Calculated properties

Task: estimate the DFT (r2SCAN) result for the point defect Rh_{Hf} in monoclinic HfO2 (P21/c) (total magnetic moment 1 μB for q = -2 and 0 μB for q = -3, metastable configuration at q = -2) (remark: the host also self-traps holes; such values missed their lab check).
Answer: PL FWHM (0 K, hole capture, initial charge -3) 0.46 eV

Q: What does DFT (r2SCAN) give for a Zn atom (bonded to 4 O; 2.79 Å from the defect) at interstitial H (charge +1; as a hydroxyl; nearest metals Zn at 2.5 Å, In at 2.6 Å, Ga at 2.6 Å, Zn at 2.6 Å and Zn at 2.8 Å) in amorphous InGaZnO4 of low density (4.75 g/cm³) (remark: such values missed their lab check; a learned potential made the glass; includes a lasting rearrangement of the glass; the sign means little, as η is near 1)?
A: The ⁶⁷Zn C_Q is 34.8 MHz and the asymmetry η_Q of the quadrupole coupling tensor is 0.96.

Q: What does r²SCAN+rVV10 give for the reaction O-H* + PCl3 → O-PCl2* + HCl on a-SiO2 slab with 4.1 surface OH per nm² (1.45 nm² supercell) (remark: this method missed its lab check on barriers; one patch of a glass that a learned potential made; the slab has a lower form)?
A: The E_TS − E_IS, with the adsorbed state as initial state (IS) is 1.42 eV and the E_TS relative to the separated reactants is 0.79 eV.

Task: estimate the r²SCAN-D4//ωB97X-D3(BJ) result for the gas-phase dissociation Et2S2 → CH3CH2S + CH3CH2S (parent molecule: diethyl disulfide) (remark: not checked against measurements).
Answer: bond dissociation energy at 0 K 2.68 eV

Task: estimate the rev-vdW-DF2 result for CHCHCHCHC adsorbed on Ru(10-11) (remark: this method missed its lab check).
Answer: ΔE_form (ref. CH4(g) and H2(g)) 3.19 eV

Q: What does r²SCAN ΔSCF on r²SCAN+rVV10 geometries give for a C atom (in C5H7O; bonded to O and 2 C) of reacted acetylacetone (enol) (split into C5H7O (on Si) and OH (on Si)) on bare Si(100), with buckled dimers (p(2×2)) (coverage 0.85 per nm²) (remark: not checked against measurements; other products may be lower)?
A: The initial-state part of the C 1s shift (relative to C bonded to O and 2 C in gaseous Hacac, 1.25, 1.43 and 1.50 Å from its heavy neighbours) is 2.25 eV.

Q: What does PBEsol (partly with r²SCAN force constants) + T-matrix and Boltzmann transport give for the point defect F_{O} in corundum (Al2O3) (q = +1, defect density 1×10²⁰ cm⁻³, without phonon-carrier scattering, orientational average) (remark: the same calculation in r2SCAN missed its lab check on dopants that give free carriers; the defect's scattering is probably a little low)?
A: The phonon thermal conductivity at 300 K with mean free paths limited to 20 nm by boundary scattering is 11.9 W/(m K), the phonon thermal conductivity at 300 K with mean free paths limited to 100 nm by boundary scattering is 19.7 W/(m K) and the phonon thermal conductivity at 300 K with mean free paths limited to 1000 nm by boundary scattering is 29.0 W/(m K).

Task: estimate the BEEF-vdW on rescaled rev-vdW-DF2 geometries result for substitutional Ni at the Si site 5.4 Å below the Sc-terminated ScSi(010) surface (axes c < a < b) (remark: the same calculation in rev-vdW-DF2 missed its lab check on pure metals; run without spin, though it may be magnetic).
Answer: E_f(Ni_Si) referenced to solid Si and FM bulk Ni 0.85 eV

Task: estimate the rev-vdW-DF2 result for surface decomposition of SiBrCl3* to SiBrCl2* + Cl* on the Si termination of Mo5Si3(110) (remark: not checked against measurements).
Answer: reaction energy E_rxn, non-interacting separate adsorbates -1.65 eV

Q: What does HISS give for C on Ge's site next to a vacancy of Ge in diamond-cubic Ge (Fd-3m) (net spin 2 μB at charge -2 and 1 μB at charge -3) (remark: the spin is unsure; such barriers missed their lab check, and real ones can be far lower)?
A: The Marcus-theory energy barrier to electron capture, initial charge -2 is 0.02 eV and the nonradiative hole capture barrier in the Marcus approximation, charge state -3 before capture is 0.89 eV.

Q: What does ωB97X-D3(BJ) give for the gas-phase ligand-exchange TS for MoBr4 + Si2H6 → MoHBr3 + SiH3SiH2Br (along the triplet reaction path)?
A: The forming Si–Br bond length is 2.60 Å and the BO_Mayer(Si–Br) of the forming bond is 0.48.

Q: What does LAK on r²SCAN geometries give for an O atom (bonded to 3 In; to 4 In without the defect; 2.29 Å from the defect) at interstitial H (charge +1; as a hydroxyl; nearest metals In at 2.5 Å, In at 2.6 Å, In at 2.7 Å, In at 2.9 Å and In at 3.1 Å) in amorphous In-Ga-Zn-O (In:Ga:Zn = 10:1:1) (remark: such values missed their lab check; a learned potential made the glass; includes a lasting rearrangement of the glass)?
A: The nuclear quadrupole coupling constant C_Q of ¹⁷O is -2.53 MHz.

Q: What does LC-ωPBE-D3(BJ)/SMD//B3LYP-D4 give for HF + Si(OH)2(GeH3)2 → SiF(OH)2(GeH3) + GeH4 (in water) (un-ionized molecules at 1 M in pure water, without explicit solvation) (remark: checked against only a few measurements; the continuum hydrates HF too weakly)?
A: The reaction free energy at 25 °C is -135.7 kJ mol⁻¹.

Task: estimate the DFT (PBEsol) result for (Al, H) co-doped rutile TiO2 (1 Ti-site Al and 1 interstitial H in 8 f.u.) (coherent (101) epitaxy on IrO2, most stable of the configurations tested, P1, ideal rutile setting, single-domain state at 0 K, strain held fixed) (remark: the same calculation in r2SCAN+rVV10 missed its lab check; for one orientation of the dopants; the cell is polar, so this may be a frozen ferroelectric's response; undoped rutile TiO2 comes out much too soft).
Answer: average total (electronic + ionic) dielectric constant 155, static k value in the film thickness direction 169, static dielectric tensor component ε_aa 183, b-axis static dielectric constant 112 and static dielectric tensor component ε_cc 169

Task: estimate the binary-encounter-Bethe (BEB) theory on Hartree-Fock orbitals with an ωB97M-V threshold result for gaseous HN3 (name: hydrazoic acid) (remark: not checked against measurements).
Answer: total electron-impact ionization cross section Q_ion(12 eV) 0.117 Å², total electron-impact ionization cross section Q_ion(15 eV) 0.512 Å², total electron-impact ionization cross section Q_ion(20 eV) 1.21 Å², total electron-impact ionization cross section Q_ion(30 eV) 2.69 Å², total electron-impact ionization cross section Q_ion(50 eV) 4.15 Å² and total electron-impact ionization cross section Q_ion(70 eV) 4.65 Å²

Q: What does r²SCAN-D4//ωB97X-D3(BJ) give for the gas-phase dissociative ionization e⁻ + Si(O)MeF → SiOF⁺ + CH3 + 2 e⁻ (remark: not checked against measurements)?
A: The reaction threshold energy from thermochemistry at 0 K is 13.71 eV.

Q: What does rev-vdW-DF2 give for CH2NH2 on the mixed cobalt/silicon-terminated CoSi (100) surface (remark: this method missed its lab check)?
A: The formation energy relative to CH4(g), NH3(g) and H2(g) is 0.22 eV.

Q: What does rev-vdW-DF2 give for N/C54-TiSi2(131) (atomic adlayer, Si/Ti-terminated surface, a < b < c) (surface cell area 1.11 nm²) (remark: not checked against measurements)?
A: The adsorbate formation energy averaged over the layer, 0.9 nm⁻², with the chemical potential set by N2(g) is -1.63 eV and the adsorbate formation energy averaged over the layer, 3.6 nm⁻², with the chemical potential set by N2(g) is -1.43 eV.

Task: estimate the PBE0-D3(BJ) result for gaseous [AlH2(OEt)]2.
Answer: total dipole moment 0.07 D, HOMO level -7.54 eV, calculated HOMO-LUMO energy gap 7.13 eV, ZPVE 450.8 kJ mol⁻¹, S° at T = 298 K 459 J/(mol K) and harmonic wavenumber of the strongest infrared band 1900 cm-1

Task: estimate the PBE0-D3(BJ) on r²SCAN+rVV10 geometries result for one Ne atom in organosilicate glass (SiCOH) with CH3/Si = 1 (Si22C22O33H66 model) (diffusion bottleneck in a single cell, its center 1.57 Å from the closest atom of the guest-free glass, closest contact d(Ne–H) = 2.44 Å) (remark: not checked against measurements; the glass is a bond-switching model; what the saddle joins is unconfirmed; the barrier is only a lower bound for its path; one of the path's saddles is unconfirmed, so the barrier may be too low).
Answer: E_a for permeation (highest transition state on the easiest route through the glass vs. the free gas) 0.21 eV and activation energy for diffusion, from the most stable site to the top of the easiest path through the glass 0.29 eV

Task: estimate the PBEsol on r²SCAN+rVV10 geometries result for a shorted parallel-plate capacitor made of (0001)-oriented WZ Al0.75Y0.25N and (111)-oriented, silicon-terminated NiSi2 electrodes (8 cation planes thick, ordered alloy with zigzag chains of the rarer cation, fluorite-type NiSi2 strained to fit the film, abrupt single-domain model) (remark: the same calculation in r2SCAN+rVV10 missed its lab check; includes any change in the interface's bonding).
Answer: Δφ_Bn on switching P from pointing toward the electrode to pointing away from it 0.32 eV

Task: estimate the ωB97M-V//ωB97X-D3(BJ) result for gaseous SnF2(NH2) (name: amidodifluorotin) (remark: not checked against measurements).
Answer: vertical IP 9.67 eV, VEA 2.59 eV, adiabatic electron affinity (AEA) 3.24 eV and E(neutral) − E(anion) at the anion's equilibrium geometry 3.79 eV

Q: What does HSE06 on r²SCAN geometries give for an In atom (bonded to 5 O and 1 H; to 6 O without the defect; 2.29 Å from the defect) at an O vacancy holding two H (charge +2; as one H on metal and a hydroxyl; the missing O was bonded to 2 In and 1 Ga; nearest metals In at 2.1 Å, In at 2.4 Å, Ga at 2.4 Å, Ga at 3.2 Å and Zn at 3.5 Å) in amorphous In-Ga-Zn oxide (In:Ga:Zn = 3:1:2) (remark: such values missed their lab check, which had only other elements; a learned potential made the glass)?
A: The ¹¹⁵In nuclear quadrupole coupling constant (C_Q) is -232 MHz.

Q: What does r²SCAN+rVV10 give for a Cl atom (bonded to 3 Mo of the surface) of reacted SiCl4 (split into Cl3Si (on O) and Cl (on Mo)) on Mo(110), with half a layer of O in threefold hollows (2×1) (coverage 0.89 per nm²) (remark: other products may be lower)?
A: The smallest r(Cl–Mo) to a substrate atom is 2.48 Å, the d_max(Cl–Mo_surf) is 2.63 Å and the height relative to the topmost heavy atom of the surface before adsorption is 0.8 Å.